Computed values

compound, system, functional, remark, result
interstitial F in amorphous InGaZnO4, "charge -1, as a fluoride ion, with F bonded to Zn at 1.99 Å, Zn at 2.08 Å, Zn at 2.44 Å", r²SCAN, a learned potential made the glass, largest harmonic vibrational wavenumber with only the defect atoms free to move 383 cm⁻¹; net charge on that F (Bader partitioning) -0.80 e
interstitial O in amorphous In-Ga-Zn oxide (In:Ga:Zn = 1:4:1), "charge -2, as an oxide ion, with O bonded to Ga at 1.81 Å, Zn at 1.87 Å, In at 2.11 Å", r²SCAN, a learned potential made the glass, largest harmonic vibrational wavenumber with only the defect atoms free to move 759 cm⁻¹; net charge on that O (Bader partitioning) -1.30 e
a-In-Ga-Zn-O (In:Ga:Zn = 4:1:1) containing an O_i defect, "charge -2, as an oxide ion, with O bonded to Ga at 1.82 Å, Zn at 1.98 Å, In at 2.12 Å", r²SCAN, a learned potential made the glass, largest harmonic vibrational wavenumber with only the defect atoms free to move 642 cm⁻¹; net charge on that O (Bader partitioning) -1.30 e
one added water molecule (whole or as two hydroxyls) in amorphous In-Zn oxide (In:Zn = 5:1), "charge 0, as two hydroxyls, with O bonded to In at 2.17 Å, In at 2.30 Å, In at 2.34 Å, and O bonded to In at 2.17 Å, In at 2.32 Å, In at 2.58 Å", r²SCAN, a learned potential made the glass, largest harmonic vibrational wavenumber with only the defect atoms free to move 3641 cm⁻¹; ⟨q_Bader⟩ of those O atoms -1.29 e
a-In-Ga-Zn-O (In:Ga:Zn = 3:2:1) containing an Cl_i defect, "charge -1, as a chloride ion, with Cl bonded to In at 2.47 Å, In at 2.57 Å, In at 2.82 Å", r²SCAN, a learned potential made the glass, largest harmonic vibrational wavenumber with only the defect atoms free to move 343 cm⁻¹; net charge on that Cl (Bader partitioning) -0.69 e
F on O's site in amorphous In-Ga oxide (In:Ga = 2:1), "charge +1, as a fluoride ion, with F bonded to In at 2.13 Å, In at 2.22 Å, In at 2.33 Å", r²SCAN, a learned potential made the glass, largest harmonic vibrational wavenumber with only the defect atoms free to move 420 cm⁻¹; net charge on that F (Bader partitioning) -0.80 e
chlorine incorporated in place of oxygen in an amorphous In-Zn-O network (In-to-Zn ratio of 1 to 3), "charge +1, as a chloride ion, with Cl bonded to In at 2.41 Å, Zn at 2.44 Å, Zn at 2.46 Å, Zn at 2.57 Å", r²SCAN, a learned potential made the glass, largest harmonic vibrational wavenumber with only the defect atoms free to move 324 cm⁻¹; net charge on that Cl (Bader partitioning) -0.64 e
Cl on O's site in amorphous In-Zn oxide (In:Zn = 1:2), "charge -1, as a chloride ion, with two electrons trapped near it, with Cl bonded to Zn at 2.35 Å, Zn at 2.59 Å, In at 2.76 Å", r²SCAN, a learned potential made the glass; in a larger cell the conduction band may take its electrons, largest harmonic vibrational wavenumber with only the defect atoms free to move 243 cm⁻¹; net charge on that Cl (Bader partitioning) -0.69 e
Cl on O's site in amorphous In-Ga-Zn oxide (In:Ga:Zn = 2:3:1), "charge -1, as a chloride ion, with two electrons trapped near it, with Cl bonded to Ga at 2.50 Å, In at 2.59 Å, Ga at 2.59 Å, In at 2.66 Å", r²SCAN, a learned potential made the glass; in a larger cell the conduction band may take its electrons, largest harmonic vibrational wavenumber with only the defect atoms free to move 271 cm⁻¹; net charge on that Cl (Bader partitioning) -0.66 e
interstitial O in amorphous In-Ga-Zn oxide (In:Ga:Zn = 2:1:1), "charge -2, as an oxide ion, with O bonded to Zn at 1.96 Å, Zn at 2.00 Å, Zn at 2.06 Å, In at 2.28 Å", r²SCAN, a learned potential made the glass, largest harmonic vibrational wavenumber with only the defect atoms free to move 444 cm⁻¹; net charge on that O (Bader partitioning) -1.28 e
F on O's site in amorphous In2O3, "charge +1, as a fluoride ion, with F bonded to In at 2.19 Å, In at 2.26 Å, In at 2.37 Å", r²SCAN, a learned potential made the glass, largest harmonic vibrational wavenumber with only the defect atoms free to move 322 cm⁻¹; net charge on that F (Bader partitioning) -0.79 e
a-In-Ga-Zn-O (In:Ga:Zn = 1:2:1) containing an O_i defect, "charge -2, as an oxide ion, with O bonded to Ga at 1.84 Å, Ga at 1.93 Å, Zn at 2.00 Å", r²SCAN, a learned potential made the glass, largest harmonic vibrational wavenumber with only the defect atoms free to move 589 cm⁻¹; net charge on that O (Bader partitioning) -1.31 e
nitrogen incorporated in place of oxygen in an amorphous In-Ga-O network (In-to-Ga ratio of 1 to 1), "charge -1, as a nitride ion, with N bonded to Ga at 1.90 Å, Ga at 1.92 Å, Ga at 2.07 Å, In at 2.26 Å", r²SCAN, a learned potential made the glass, largest harmonic vibrational wavenumber with only the defect atoms free to move 676 cm⁻¹; net charge on that N (Bader partitioning) -1.63 e
interstitial O in amorphous Ga-Zn oxide (Ga:Zn = 1:1), "charge -2, as an oxide ion, with O bonded to Zn at 1.89 Å, Ga at 1.92 Å, Zn at 1.98 Å, Zn at 2.17 Å", r²SCAN, a learned potential made the glass, largest harmonic vibrational wavenumber with only the defect atoms free to move 692 cm⁻¹; net charge on that O (Bader partitioning) -1.29 e
interstitial Cl in amorphous In-Ga-Zn oxide (In:Ga:Zn = 5:1:3), "charge -1, as a chloride ion, with Cl bonded to Zn at 2.54 Å, Zn at 2.54 Å, Zn at 2.62 Å, In at 2.93 Å", r²SCAN, a learned potential made the glass, largest harmonic vibrational wavenumber with only the defect atoms free to move 219 cm⁻¹; net charge on that Cl (Bader partitioning) -0.69 e
interstitial F in amorphous In-Ga-Zn oxide (In:Ga:Zn = 4:2:3), "charge -1, as a fluoride ion, with F bonded to In at 2.25 Å, In at 2.31 Å, In at 2.46 Å", r²SCAN, a learned potential made the glass, largest harmonic vibrational wavenumber with only the defect atoms free to move 338 cm⁻¹; net charge on that F (Bader partitioning) -0.81 e
one extra H2O molecule (intact or dissociated into two OH groups) in amorphous In-Ga-Zn-O (In:Ga:Zn = 2:1:2), "charge 0, as two hydroxyls, with O bonded to In at 2.19 Å, Zn at 2.24 Å, In at 2.28 Å, and O bonded to Zn at 2.07 Å, Zn at 2.15 Å, In at 2.23 Å", r²SCAN, a learned potential made the glass, largest harmonic vibrational wavenumber with only the defect atoms free to move 3642 cm⁻¹; ⟨q_Bader⟩ of those O atoms -1.27 e
one extra H2O molecule (intact or dissociated into two OH groups) in amorphous In-Ga-Zn-O (In:Ga:Zn = 2:1:3), "charge 0, as two hydroxyls, with O bonded to Zn at 2.01 Å, In at 2.18 Å, In at 2.30 Å, and O bonded to Zn at 1.92 Å, In at 2.13 Å", r²SCAN, a learned potential made the glass, largest harmonic vibrational wavenumber with only the defect atoms free to move 3021 cm⁻¹; ⟨q_Bader⟩ of those O atoms -1.28 e
interstitial F in amorphous In-Ga-O with an In/Ga atomic ratio of 3/1, "fluoride-type F with three In nearest neighbors (2.09, 2.34, 2.37 Å), defect in the -1 state", r²SCAN, a learned potential made the glass, largest harmonic vibrational wavenumber with only the defect atoms free to move 411 cm⁻¹; net charge on that F (Bader partitioning) -0.79 e
fluorine incorporated in place of oxygen in an amorphous In-Ga-O network (In-to-Ga ratio of 1 to 5), "charge -1, as a fluoride ion, with two electrons trapped near it, with F bonded to Ga at 1.94 Å, In at 2.15 Å", r²SCAN, a learned potential made the glass; in a larger cell the conduction band may take its electrons, largest harmonic vibrational wavenumber with only the defect atoms free to move 428 cm⁻¹; net charge on that F (Bader partitioning) -0.79 e
a-In-Ga-Zn-O (In:Ga:Zn = 2:2:1) containing an Cl_i defect, "charge -1, as a chloride ion, with Cl bonded to Ga at 2.49 Å, In at 2.67 Å, In at 2.82 Å, In at 2.83 Å", r²SCAN, a learned potential made the glass, largest harmonic vibrational wavenumber with only the defect atoms free to move 253 cm⁻¹; net charge on that Cl (Bader partitioning) -0.69 e
N_O in a-Ga2O3, "charge -1, as a nitride ion, with N bonded to Ga at 1.91 Å, Ga at 1.93 Å, Ga at 2.02 Å, Ga at 2.23 Å", r²SCAN, a learned potential made the glass, largest harmonic vibrational wavenumber with only the defect atoms free to move 735 cm⁻¹; net charge on that N (Bader partitioning) -1.60 e
F on O's site in amorphous Ga-Zn oxide (Ga:Zn = 1:2), "charge -1, as a fluoride ion, with two electrons trapped near it, with F bonded to Ga at 1.93 Å, Zn at 2.13 Å, Zn at 2.32 Å", r²SCAN, a learned potential made the glass, largest harmonic vibrational wavenumber with only the defect atoms free to move 412 cm⁻¹; net charge on that F (Bader partitioning) -0.81 e
substitutional N at the O site in a-InGaZnO with In:Ga:Zn = 1:1:4, "charge -1, as a nitride ion, with N bonded to Zn at 1.83 Å, Zn at 1.91 Å, Zn at 1.92 Å, In at 2.11 Å", r²SCAN, a learned potential made the glass; in a larger cell the conduction band may take its electrons, largest harmonic vibrational wavenumber with only the defect atoms free to move 690 cm⁻¹; net charge on that N (Bader partitioning) -1.50 e
a-In-Ga-Zn-O (In:Ga:Zn = 3:1:1) containing an F_i defect, "fluoride-type F with three In nearest neighbors (2.24, 2.43, 2.49 Å), defect in the -1 state", r²SCAN, a learned potential made the glass, largest harmonic vibrational wavenumber with only the defect atoms free to move 270 cm⁻¹; net charge on that F (Bader partitioning) -0.82 e